{"formula": "bcc Mo Σ3(111)[11̄0] symmetric tilt grain boundary with interstitial C", "case": "1 C per 0.17 nm² of GB, tension ⊥ GB, 0 K, fixed lateral cell, 30-site bicrystal, min. lateral size 4.5 Å, GB–GB distance 14 Å", "xc": "DFT-r2SCAN", "remark": "not checked against measurements; the boundary with C gave way in part first, so it may depend much on the loading steps; too small to tell from the scatter between runs", "theoretical tensile strength change compared with the solute-free boundary [%]": 1.6}
{"formula": "Hg segregated to a substitutional site at the Σ5 (210)[001] STGB in fcc Al", "case": "1 Hg per 0.18 nm² of GB, tension ⊥ GB, 0 K, fixed lateral cell, 32-site bicrystal, min. lateral size 4.0 Å, GB–GB distance 15 Å", "xc": "DFT-PBEsol", "remark": "not checked against measurements", "theoretical tensile strength change compared with the solute-free boundary [%]": -24.6}
{"formula": "Sb segregated to a substitutional site at the Σ5 (210)[001] STGB in fcc Cu", "case": "1 Sb per 0.14 nm² of GB, tension ⊥ GB, 0 K, fixed lateral cell, 30-site bicrystal, min. lateral size 3.6 Å, GB–GB distance 12 Å", "xc": "RPBE", "remark": "not checked against measurements", "theoretical tensile strength change compared with the solute-free boundary [%]": -24.8}
{"formula": "Σ = 9 (114) symmetric tilt boundary about [11̄0] in bcc tungsten decorated with interstitial carbon", "case": "1 C per 0.21 nm² of GB, tension ⊥ GB, 0 K, fixed lateral cell, 34-site bicrystal, min. lateral size 4.5 Å, GB–GB distance 13 Å", "xc": "DFT-PBEsol", "remark": "not checked against measurements", "theoretical tensile strength change compared with the solute-free boundary [%]": 19.5}